Relaxed structures from a DFT study of these cases:
- an N vacancy with added 2 H near the interface of Si3N4 on Si(001)
- an N vacancy near the interface of Si3N4 on Si(001)

They can include metastable forms and reference structures, such as a clean host or a free molecule. Learned potentials proposed many of the starting structures, and made any amorphous part.

A periodic cell (H20N71Si163, charge +3), relaxed in r2SCAN:
254
Lattice="11.5491 0 0 0 11.5491 0 0.5542 0.4135 28.1478" pbc="T T T"
N 6.847 3.473 0.028
N 11.396 5.018 0.056
Si 6.628 8.876 0.213
N 6.558 10.561 0.192
H 0.146 5.95 0.315
N 4.035 3.883 0.443
N 4.138 0.157 0.597
Si 9.713 0.427 0.859
Si 9.945 4.514 0.985
Si 9.776 8.411 1.045
Si 2.467 3.451 1.147
Si 5.633 3.755 1.224
Si 2.523 11.507 1.278
Si 2.808 7.717 1.357
Si 5.625 11.372 1.463
Si 5.201 7.785 1.628
Si 9.974 2.352 2.242
Si 2.124 5.651 2.355
Si 9.78 6.338 2.396
Si 5.878 5.754 2.541
Si 9.632 10.178 2.518
Si 5.98 1.89 2.597
Si 2.144 9.628 2.603
Si 2.256 1.808 2.717
Si 5.699 9.653 2.987
Si 8.026 2.16 3.732
Si 0.188 6.041 3.72
Si 0.197 2.149 3.81
Si 7.869 6.035 3.785
Si 0.092 9.885 3.801
Si 3.954 5.756 3.907
Si 7.816 9.846 3.979
Si 4.133 1.933 4.068
Si 3.811 9.734 4.253
Si 0.174 4.108 5.129
Si 7.917 4.075 5.128
Si 0.154 0.233 5.212
Si 7.881 0.279 5.234
Si 0.151 7.923 5.152
Si 7.838 7.881 5.247
Si 4.028 3.923 5.321
Si 3.928 7.694 5.33
Si 3.985 0.133 5.506
Si 9.813 4.072 6.523
Si 9.793 0.199 6.604
Si 2.047 4.044 6.577
Si 6.004 4.047 6.566
Si 2.002 7.857 6.62
Si 5.911 7.851 6.598
Si 9.791 7.872 6.554
Si 1.997 0.226 6.698
Si 5.996 0.207 6.686
Si 9.79 2.17 7.916
Si 9.788 5.97 7.931
Si 9.785 9.789 7.941
Si 2.017 2.175 7.995
Si 5.955 2.168 7.982
Si 2.031 5.949 7.962
Si 5.944 5.952 7.959
Si 2.05 9.789 7.965
Si 5.951 9.776 7.964
Si 3.986 2.189 9.294
Si 7.888 2.184 9.31
Si 11.66 2.185 9.344
Si 3.984 5.993 9.281
Si 7.864 5.985 9.303
Si 11.683 5.97 9.324
Si 3.998 9.81 9.292
Si 7.862 9.773 9.324
Si 11.698 9.786 9.328
Si 3.99 0.22 10.585
Si 7.866 0.218 10.586
Si 11.695 0.211 10.607
Si 3.966 4.111 10.671
Si 7.854 4.107 10.698
Si 11.67 4.105 10.72
Si 3.986 7.892 10.683
Si 7.849 7.862 10.721
Si 11.71 7.869 10.711
Si 2.075 0.248 11.944
Si 5.925 0.27 11.903
Si 9.778 11.717 11.937
Si 5.889 4.143 12.018
Si 2.058 4.141 12.06
Si 9.761 4.128 12.079
Si 9.788 7.85 12.062
Si 2.085 7.896 12.098
Si 5.89 7.891 12.073
Si 9.776 2.103 13.232
Si 2.086 2.17 13.306
Si 5.851 2.186 13.278
Si 9.783 9.812 13.32
Si 2.04 9.911 13.33
Si 5.944 9.928 13.263
Si 5.855 5.982 13.519
Si 9.795 6.007 13.545
Si 2.084 5.995 13.555
Si 7.825 2.085 14.491
Si 11.683 2.067 14.572
Si 7.851 9.798 14.633
Si 4.018 10.084 14.565
Si 3.969 2.309 14.714
Si 11.666 9.828 14.713
Si 7.807 5.998 14.844
Si 3.971 6.021 15.032
Si 11.728 5.991 14.97
Si 7.967 3.9 15.925
Si 7.841 11.769 15.878
Si 3.897 0.419 16.041
Si 4.069 8.262 15.953
Si 11.58 11.779 16.016
Si 11.699 3.841 16.06
Si 7.752 7.979 16.146
Si 11.775 8.03 16.252
Si 3.937 3.954 16.466
Si 5.921 0.255 17.189
H 9.57 9.86 17.22
Si 9.632 0.725 17.323
Si 9.791 3.24 17.276
Si 1.932 0.285 17.383
Si 6.2 3.66 17.369
Si 9.694 8.366 17.359
Si 5.863 8.647 17.416
Si 2.295 8.727 17.363
Si 1.784 3.363 17.694
H 7.42 1.712 18.136
N 5.875 10.302 18.082
N 6.394 1.82 18.215
N 2.067 10.297 18.253
N 1.617 1.683 18.491
N 2.726 7.508 18.547
N 6.745 4.662 18.75
N 9.821 4.137 18.85
N 5.597 7.635 18.806
H 5.13 10.294 18.781
N 1.327 4.574 18.916
H 11.539 7.238 18.94
H 6.437 7.248 19.223
N 4 5.221 19.334
Si 4.156 6.957 19.381
Si 1.325 7.393 19.542
N 11.082 9.921 19.489
Si 9.852 11.174 19.462
Si 8.246 4.32 19.599
Si 11.334 4.316 19.75
Si 9.77 8.747 19.687
Si 1.207 10.166 19.776
Si 5.4 4.405 19.921
Si 0.72 1.4 20.012
Si 6.193 2.271 19.962
Si 2.476 4.964 20.179
N 10.636 0.886 20.256
N 8.709 10.102 20.256
H 10.035 1.672 20.482
N 7.715 2.862 20.482
N 0.476 2.955 20.626
N 1.635 8.781 20.584
H 5.974 11.627 20.7
N 1.733 6.364 20.806
N 1.581 11.552 20.806
N 5.693 1.016 20.973
H 3.093 1.778 21.13
N 8.392 5.178 21.1
N 9.309 7.803 21.075
H 6.102 8.805 21.058
N 4.159 7.191 21.195
N 10.953 5.094 21.288
N 5.749 4.994 21.523
Si 2.564 7.719 21.527
H 6.601 5.551 21.57
N 3.12 4.358 21.686
Si 9.628 6.202 21.736
Si 8.325 9.222 21.715
Si 8.267 3.665 21.931
N 6.559 9.153 21.902
Si 11.205 3.493 22.014
N 3.125 1.639 22.147
Si 4.326 5.671 22.142
N 9.718 2.765 22.29
N 4.228 10.899 22.334
Si 2.543 11.414 22.251
Si 4.795 1.02 22.411
H 11.605 8.777 22.539
Si 2.481 3.215 22.78
H 10.975 11.529 22.838
Si 5.424 9.837 23.001
N 11.354 7.989 23.126
N 2.457 8.149 23.112
N 0.815 3.06 23.171
N 8.957 9.496 23.334
N 9.346 6.402 23.475
N 7.959 3.814 23.656
Si 9.065 2.407 23.842
N 2.022 10.855 23.819
N 10.851 11.501 23.849
N 8.206 0.91 23.892
N 5.362 1.709 23.866
N 4.271 5.909 23.862
Si 9.857 8.062 23.911
N 1.441 5.79 24.048
Si 1.175 7.438 23.957
H 4.481 7.861 24.204
N 3.128 3.474 24.299
N 4.542 8.883 24.349
Si 2.664 9.297 24.334
N 6.246 10.644 24.272
Si 9.209 11.04 24.256
H 0.662 5.279 24.466
Si 8.414 5.301 24.492
Si 6.64 0.75 24.591
Si 2.884 5.163 24.725
Si 11.977 2.751 24.803
Si 0.725 11.548 24.829
N 7.066 6.272 24.895
N 10.27 2.537 24.98
Si 5.534 5.574 24.993
Si 4.456 2.689 25.067
N 1.518 8.434 25.373
N 1.265 1.49 25.527
Si 5.691 9.648 25.547
N 10.158 8.368 25.626
N 5.249 4.057 25.735
N 11.947 4.097 25.851
N 8.804 10.79 25.931
N 9.098 4.833 26.018
Si 10.31 3.695 26.223
N 11.899 10.688 26.191
N 6.555 0.943 26.296
N 3.893 1.652 26.313
Si 11.723 9.011 26.334
N 2.838 5.277 26.446
N 7.008 8.745 26.397
Si 8.87 9.18 26.449
N 5.194 6.455 26.53
Si 6.793 6.984 26.49
N 4.64 10.448 26.576
Si 4.984 0.55 27.046
Si 2.274 1.695 26.965
Si 1.411 4.557 27.134
Si 4.454 4.986 27.052
Si 8.002 11.882 27.137
H 4.101 9.912 27.249
H 10.303 3.163 27.581
Si 8.596 5.004 27.71
N 7.804 6.505 27.73
N 9.037 1.301 27.949
N 2.046 3.169 27.918
Si 11.996 11.057 27.885
N 2.024 11.872 28.016
H 7.739 2.917 28.145
H 8.388 7.236 28.127
H 3.017 8.323 28.063
N 8.89 8.933 28.141
N 11.651 9.218 28.081

A periodic cell (H20N71Si163, charge +3), relaxed in r2SCAN:
254
Lattice="11.5491 0 0 0 11.5491 0 0.5542 0.4135 28.1478" pbc="T T T"
N 6.853 3.475 0.029
N 11.4 5.021 0.062
Si 6.627 8.879 0.206
N 6.562 10.563 0.197
H 0.141 5.96 0.309
N 4.037 3.888 0.445
N 4.141 0.166 0.597
Si 9.714 0.43 0.859
Si 9.945 4.518 0.981
Si 9.775 8.416 1.046
Si 2.469 3.451 1.144
Si 5.635 3.756 1.22
Si 2.526 11.51 1.273
Si 2.81 7.716 1.355
Si 5.625 11.373 1.462
Si 5.202 7.788 1.625
Si 9.976 2.355 2.238
Si 2.125 5.649 2.351
Si 9.78 6.341 2.394
Si 5.879 5.755 2.536
Si 9.632 10.181 2.519
Si 5.982 1.891 2.593
Si 2.145 9.628 2.598
Si 2.258 1.808 2.716
Si 5.697 9.654 2.986
Si 8.028 2.16 3.727
Si 0.189 6.039 3.715
Si 0.199 2.149 3.806
Si 7.869 6.034 3.781
Si 0.093 9.883 3.796
Si 3.955 5.754 3.902
Si 7.815 9.845 3.976
Si 4.135 1.932 4.064
Si 3.809 9.732 4.251
Si 0.175 4.106 5.124
Si 7.918 4.073 5.124
Si 0.153 7.92 5.145
Si 0.156 0.231 5.206
Si 7.881 0.278 5.229
Si 7.838 7.878 5.242
Si 4.029 3.921 5.317
Si 3.928 7.69 5.325
Si 3.986 0.131 5.502
Si 9.814 4.068 6.517
Si 9.792 7.867 6.546
Si 9.794 0.195 6.597
Si 2.048 4.04 6.572
Si 6.005 4.043 6.562
Si 5.912 7.847 6.593
Si 2.002 7.852 6.614
Si 1.998 0.223 6.693
Si 5.997 0.204 6.681
Si 9.791 2.165 7.91
Si 9.789 5.966 7.924
Si 9.786 9.784 7.931
Si 2.017 2.171 7.99
Si 5.956 2.164 7.977
Si 2.032 5.945 7.956
Si 5.945 5.948 7.953
Si 2.051 9.785 7.957
Si 5.952 9.772 7.957
Si 3.986 2.183 9.288
Si 7.889 2.176 9.305
Si 11.66 2.178 9.339
Si 3.985 5.988 9.274
Si 7.866 5.979 9.295
Si 11.683 5.964 9.317
Si 3.999 9.804 9.284
Si 7.865 9.766 9.314
Si 11.698 9.778 9.319
Si 3.991 0.212 10.577
Si 7.87 0.208 10.578
Si 11.694 0.2 10.599
Si 3.966 4.106 10.663
Si 7.857 4.1 10.691
Si 11.669 4.099 10.712
Si 3.987 7.886 10.675
Si 7.853 7.856 10.712
Si 11.709 7.862 10.704
Si 2.074 0.233 11.934
Si 5.927 0.254 11.892
Si 9.778 11.706 11.933
Si 5.891 4.136 12.007
Si 2.058 4.135 12.05
Si 9.763 4.12 12.074
Si 9.789 7.843 12.057
Si 2.085 7.891 12.088
Si 5.894 7.887 12.06
Si 9.778 2.094 13.224
Si 2.073 2.158 13.287
Si 5.864 2.172 13.258
Si 9.783 9.802 13.32
Si 2.04 9.9 13.328
Si 5.947 9.916 13.259
Si 2.079 5.99 13.543
Si 5.865 5.978 13.503
Si 9.796 6 13.54
Si 7.829 2.07 14.482
Si 11.681 2.054 14.569
Si 7.851 9.786 14.633
Si 4.021 10.062 14.562
Si 3.97 2.246 14.673
Si 11.667 9.82 14.712
Si 7.807 5.99 14.841
Si 3.976 6.018 15.001
Si 11.728 5.99 14.966
Si 7.97 3.887 15.912
Si 7.848 11.759 15.874
Si 3.898 0.391 16.045
Si 11.692 3.838 16.047
Si 4.065 8.246 15.96
Si 11.581 11.77 16.017
Si 7.755 7.968 16.151
Si 11.77 8.026 16.256
Si 3.944 3.907 16.377
H 9.572 9.86 17.205
Si 5.928 11.791 17.184
Si 9.635 0.715 17.326
Si 9.788 3.224 17.267
Si 1.93 0.276 17.388
Si 6.209 3.622 17.36
Si 9.691 8.369 17.369
Si 5.865 8.64 17.416
Si 2.288 8.726 17.369
Si 1.758 3.336 17.688
H 7.425 1.69 18.144
N 5.886 10.292 18.078
N 6.399 1.801 18.219
H 3.802 5.005 18.334
N 2.066 10.289 18.258
N 1.619 1.685 18.478
N 2.727 7.493 18.552
N 6.728 4.657 18.733
N 9.809 4.134 18.834
N 5.59 7.65 18.831
H 5.163 10.297 18.799
N 1.328 4.58 18.902
H 11.538 7.218 18.918
N 3.974 5.229 19.324
H 6.426 7.331 19.31
Si 4.144 7.042 19.439
Si 1.311 7.383 19.542
N 11.082 9.927 19.488
Si 9.87 11.194 19.48
Si 8.238 4.326 19.588
Si 11.313 4.314 19.74
Si 9.762 8.769 19.695
Si 1.206 10.174 19.795
Si 5.438 4.356 19.939
Si 0.777 1.407 20.041
Si 6.199 2.224 19.98
N 10.668 0.921 20.232
Si 2.378 4.922 20.265
N 8.716 10.128 20.27
H 10.066 1.705 20.455
N 7.704 2.877 20.475
N 0.501 2.984 20.623
N 1.624 8.766 20.572
N 1.696 6.359 20.822
N 1.572 11.546 20.812
H 5.978 11.619 20.779
N 5.702 1.017 21.016
H 6.106 8.883 21.044
N 8.378 5.189 21.087
N 9.296 7.817 21.072
N 4.117 7.166 21.201
N 10.934 5.099 21.27
N 5.725 5.033 21.491
H 6.587 5.578 21.538
Si 2.522 7.718 21.55
N 3.132 4.351 21.701
Si 9.617 6.215 21.729
Si 8.32 9.241 21.729
Si 8.278 3.673 21.926
N 6.558 9.179 21.908
Si 11.218 3.504 22.018
Si 4.305 5.658 22.17
N 3.092 1.595 22.303
N 9.725 2.772 22.275
N 4.222 10.897 22.332
Si 2.554 11.496 22.271
Si 4.715 1.061 22.42
H 11.613 8.828 22.608
Si 2.514 3.121 22.776
H 10.983 11.519 22.845
Si 5.413 9.875 23.006
N 11.355 7.999 23.132
N 2.456 8.139 23.129
N 0.822 3.078 23.171
N 8.959 9.503 23.341
N 9.343 6.411 23.467
N 7.966 3.824 23.643
Si 9.072 2.409 23.834
N 2 10.833 23.817
N 8.213 0.917 23.894
N 5.384 1.736 23.867
N 4.273 5.917 23.871
Si 9.857 8.069 23.917
N 10.851 11.508 23.855
N 1.434 5.796 24.049
Si 1.169 7.443 23.981
H 4.487 7.876 24.209
N 3.126 3.495 24.305
Si 2.66 9.309 24.334
N 6.253 10.657 24.281
Si 9.212 11.052 24.263
H 0.654 5.272 24.446
N 4.54 8.897 24.355
Si 8.414 5.308 24.489
Si 6.638 0.77 24.585
Si 2.874 5.16 24.727
Si 11.988 2.759 24.797
Si 0.734 11.546 24.828
N 7.066 6.277 24.894
N 10.276 2.549 24.968
Si 5.534 5.578 25.004
Si 4.454 2.695 25.057
N 1.52 8.437 25.387
N 1.263 1.493 25.529
Si 5.692 9.66 25.547
N 10.157 8.37 25.631
N 5.248 4.063 25.741
N 11.949 4.1 25.856
N 8.808 10.796 25.937
N 9.1 4.839 26.013
Si 10.313 3.699 26.216
N 11.894 10.694 26.195
N 6.561 0.952 26.298
N 3.894 1.66 26.314
Si 11.725 9.016 26.34
N 7.01 8.751 26.402
N 2.835 5.289 26.451
N 5.197 6.462 26.536
Si 6.795 6.991 26.491
Si 8.872 9.186 26.451
N 4.649 10.457 26.586
Si 4.988 0.562 27.043
Si 2.277 1.699 26.959
Si 1.413 4.562 27.136
Si 4.452 4.99 27.052
Si 8.001 11.888 27.138
H 4.098 9.924 27.25
H 10.288 3.163 27.572
Si 8.598 5.007 27.705
N 7.807 6.508 27.73
N 2.047 3.173 27.92
Si 11.997 11.063 27.885
N 9.036 1.304 27.956
N 2.024 11.877 28.017
H 7.745 2.918 28.144
H 8.394 7.238 28.124
H 3.017 8.318 28.061
N 8.89 8.935 28.143
N 11.653 9.223 28.087

A periodic cell (H18N71Si163, charge +1), relaxed in HSE06:
252
Lattice="11.5491 0 0 0 11.5491 0 0.5542 0.4135 28.1478" pbc="T T T"
H 7.205 2.503 0.004
N 6.868 3.472 0.039
N 11.418 4.993 0.08
Si 6.621 8.862 0.162
N 6.559 10.546 0.189
H 0.122 5.951 0.281
N 4.046 3.893 0.437
N 4.141 0.155 0.589
Si 9.71 0.418 0.852
Si 9.949 4.508 0.976
Si 9.776 8.416 1.019
Si 2.483 3.45 1.131
Si 5.639 3.756 1.212
Si 2.528 11.508 1.263
Si 2.824 7.715 1.375
Si 5.624 11.359 1.448
Si 5.215 7.788 1.629
Si 9.972 2.346 2.234
Si 2.133 5.643 2.352
Si 9.789 6.338 2.384
Si 5.885 5.752 2.536
Si 9.638 10.172 2.51
Si 5.978 1.883 2.584
Si 2.155 9.633 2.605
Si 2.264 1.809 2.708
Si 5.702 9.652 2.986
Si 8.025 2.156 3.726
Si 0.194 6.038 3.715
Si 0.2 2.148 3.801
Si 7.878 6.035 3.779
Si 0.098 9.881 3.797
Si 3.961 5.756 3.904
Si 7.821 9.845 3.974
Si 4.137 1.932 4.064
Si 3.817 9.739 4.256
Si 0.176 4.106 5.125
Si 7.919 4.073 5.124
Si 0.157 7.92 5.149
Si 0.156 0.232 5.208
Si 7.883 0.278 5.232
Si 7.841 7.879 5.244
Si 4.031 3.924 5.32
Si 3.932 7.694 5.327
Si 3.988 0.136 5.51
Si 9.814 4.07 6.522
Si 9.795 0.199 6.604
Si 2.049 4.043 6.577
Si 6.007 4.047 6.567
Si 2.006 7.855 6.62
Si 5.915 7.85 6.598
Si 9.794 7.87 6.553
Si 1.997 0.227 6.701
Si 6 0.207 6.689
Si 9.79 2.17 7.92
Si 9.787 5.968 7.932
Si 9.784 9.788 7.942
Si 2.016 2.177 8
Si 5.957 2.169 7.986
Si 2.031 5.949 7.966
Si 5.945 5.952 7.962
Si 2.05 9.788 7.968
Si 5.952 9.775 7.967
Si 3.986 2.19 9.3
Si 7.888 2.185 9.318
Si 3.985 5.992 9.287
Si 7.864 5.984 9.309
Si 11.68 5.97 9.329
Si 3.998 9.809 9.297
Si 7.863 9.772 9.329
Si 11.694 9.783 9.333
Si 11.658 2.188 9.351
Si 3.989 0.219 10.591
Si 7.864 0.217 10.593
Si 11.691 0.21 10.61
Si 3.966 4.112 10.681
Si 7.851 4.107 10.709
Si 11.668 4.108 10.731
Si 3.986 7.891 10.692
Si 7.846 7.861 10.73
Si 11.701 7.867 10.723
Si 2.07 0.249 11.947
Si 5.923 0.272 11.912
Si 9.776 11.718 11.944
Si 5.887 4.141 12.034
Si 2.057 4.142 12.072
Si 9.758 4.13 12.092
Si 9.778 7.848 12.083
Si 2.08 7.894 12.103
Si 5.89 7.889 12.086
Si 9.773 2.103 13.242
Si 2.085 2.167 13.315
Si 5.845 2.182 13.295
Si 9.771 9.817 13.336
Si 2.034 9.91 13.331
Si 5.942 9.928 13.272
Si 5.849 5.982 13.538
Si 2.083 5.999 13.567
Si 9.775 6.003 13.571
Si 7.826 2.085 14.503
Si 11.682 2.064 14.581
Si 4.009 10.093 14.563
Si 3.959 2.3 14.73
Si 7.842 9.824 14.658
Si 11.663 9.836 14.719
Si 7.788 5.98 14.887
Si 11.721 5.986 14.979
Si 3.965 6.012 15.052
Si 7.825 0.244 15.917
Si 7.915 3.87 15.972
Si 4.07 8.276 15.952
Si 11.579 11.781 16.032
Si 3.937 0.402 16.056
Si 11.693 3.837 16.072
Si 7.739 7.995 16.157
Si 11.774 8.035 16.254
Si 3.958 3.949 16.482
H 9.579 9.884 17.195
Si 5.947 0.351 17.285
Si 9.628 0.741 17.324
Si 9.778 3.228 17.275
Si 1.949 0.288 17.377
Si 6.176 3.491 17.448
Si 9.692 8.391 17.359
Si 2.299 8.735 17.368
Si 5.851 8.696 17.432
Si 1.796 3.358 17.692
N 5.887 10.337 18.105
N 6.178 1.842 18.237
N 2.061 10.294 18.244
N 1.625 1.688 18.467
N 2.729 7.5 18.531
N 6.733 4.625 18.748
N 9.818 4.118 18.843
N 5.588 7.631 18.784
N 1.333 4.569 18.91
H 11.546 7.231 18.903
H 5.213 10.327 18.867
H 6.422 7.151 19.101
N 4.01 5.204 19.342
Si 4.155 6.936 19.375
Si 1.328 7.374 19.523
N 11.089 9.918 19.474
Si 9.873 11.185 19.454
Si 8.229 4.282 19.59
Si 11.335 4.304 19.739
Si 9.779 8.761 19.69
Si 1.213 10.168 19.779
Si 6.188 2.235 19.932
Si 0.777 1.401 20.016
Si 5.407 4.367 19.956
N 10.674 0.9 20.223
Si 2.486 4.941 20.188
N 8.733 10.111 20.262
H 10.072 1.693 20.411
N 7.712 2.85 20.489
N 0.487 2.96 20.619
N 1.623 8.76 20.562
H 5.923 11.633 20.744
N 1.735 6.351 20.791
N 1.58 11.543 20.797
N 5.724 1.034 21.026
N 8.391 5.172 21.082
N 9.313 7.81 21.074
H 6.109 8.778 21.079
N 4.154 7.186 21.181
N 10.95 5.093 21.273
N 5.761 5.013 21.541
Si 2.561 7.71 21.507
H 6.594 5.595 21.562
N 3.126 4.36 21.702
Si 9.621 6.193 21.715
Si 8.326 9.231 21.709
Si 8.266 3.66 21.914
N 6.565 9.156 21.908
Si 11.219 3.495 22.006
Si 4.316 5.661 22.132
Si 2.561 11.509 22.246
N 3.096 1.6 22.304
N 9.728 2.774 22.286
N 4.227 10.908 22.326
Si 4.726 1.075 22.399
H 11.616 8.747 22.5
Si 2.513 3.136 22.752
H 10.976 11.542 22.844
Si 5.42 9.88 22.979
N 11.36 7.992 23.122
N 2.458 8.137 23.096
N 0.824 3.081 23.167
N 8.964 9.508 23.329
N 9.336 6.413 23.459
N 7.977 3.82 23.65
Si 9.082 2.417 23.831
N 2.003 10.843 23.798
N 8.22 0.922 23.911
N 5.381 1.73 23.871
N 4.269 5.92 23.859
Si 9.858 8.07 23.884
N 10.85 11.517 23.853
Si 1.18 7.442 23.951
N 1.439 5.801 24.065
H 4.481 7.889 24.184
N 3.117 3.488 24.302
N 4.537 8.908 24.334
Si 2.656 9.314 24.288
N 6.262 10.654 24.266
Si 9.212 11.052 24.252
H 0.658 5.278 24.45
Si 8.419 5.303 24.474
Si 6.638 0.769 24.575
Si 2.885 5.157 24.71
Si 11.998 2.764 24.786
Si 0.741 11.551 24.808
N 7.066 6.261 24.897
N 10.286 2.552 24.972
Si 4.448 2.688 25.041
Si 5.525 5.574 24.98
N 1.522 8.448 25.355
N 1.265 1.493 25.529
Si 5.691 9.66 25.522
N 10.163 8.374 25.607
N 5.24 4.059 25.729
N 11.955 4.095 25.861
N 8.808 10.79 25.931
N 9.11 4.848 26.011
Si 10.319 3.702 26.21
N 11.9 10.7 26.179
N 6.561 0.936 26.294
N 3.899 1.653 26.312
Si 11.727 9.024 26.301
N 2.84 5.281 26.445
N 7.009 8.743 26.397
Si 8.879 9.18 26.43
N 5.196 6.453 26.525
Si 6.792 6.975 26.478
N 4.666 10.447 26.583
Si 2.283 1.695 26.949
Si 4.992 0.55 27.031
Si 4.454 4.982 27.034
Si 1.425 4.552 27.13
Si 7.998 11.874 27.128
H 4.086 9.913 27.218
H 10.273 3.167 27.573
Si 8.602 5.008 27.693
N 7.796 6.502 27.732
N 2.063 3.167 27.92
Si 11.995 11.059 27.865
N 9.024 1.285 27.964
N 2.02 11.877 28.015
H 8.393 7.236 28.102
H 3.028 8.321 28.084
N 8.889 8.922 28.123
N 11.647 9.227 28.057
